First-principles data

Formula; Symmetry; Case; Theory; Volume [Å³/atom]
Zr₆AlCrO₂; Amm2; at p = 2 GPa; PET-MAD-S 1.6 (machine-learned potential); 16.6